{"compound": "SnLiS2", "space_group": "R-3m", "method": "r2SCAN", "highest NQR line (S) [MHz]": 1.28}
{"compound": "Ba2MgNiIn6", "space_group": "R-3m", "method": "r2SCAN", "highest NQR line (In) [MHz]": 33.8}
{"compound": "TlKFr2Br6", "space_group": "Fm-3m", "method": "r²SCAN+rVV10", "highest NQR line (Br) [MHz]": 99.5}
{"compound": "TaIrBa2O6", "space_group": "Fm-3m", "method": "r2SCAN", "highest NQR line (O) [MHz]": 1.58}
{"compound": "quadruple perovskite Cr4Mn3LaO12", "method": "r²SCAN+U", "highest NQR line (O) [MHz]": 1.03}
{"compound": "Ba2PdCuZn6", "space_group": "Fm-3m", "method": "r2SCAN", "highest NQR line (Zn) [MHz]": 10.2}
{"compound": "PaInBa2O6", "space_group": "Fm-3m", "method": "r2SCAN", "highest NQR line (O) [MHz]": 0.297}
{"compound": "LuLiRb2Br6", "space_group": "Fm-3m", "method": "r²SCAN+rVV10", "highest NQR line (Br) [MHz]": 39.7}
{"compound": "ReDyCaH6", "space_group": "F-43m", "method": "r2SCAN", "highest NQR line (H) [MHz]": 0.047}
{"compound": "Rh4Pd3CaO12", "space_group": "Im-3", "method": "r2SCAN", "highest NQR line (O) [MHz]": 1.73}
{"compound": "Cs2TlCrBr6", "space_group": "Fm-3m", "method": "r²SCAN+U+rVV10", "highest NQR line (Cr) [MHz]": 0.033, "field gradient Vzz (Br) [×10²¹ V/m²]": 27.4, "field gradient's asymmetry (Br)": 0.00, "quadrupole coupling size (Br) [MHz]": 205, "highest NQR line (Br) [MHz]": 102}
{"compound": "Tl3TaS4", "space_group": "I-43m", "method": "r²SCAN+rVV10", "highest NQR line (S) [MHz]": 2.00}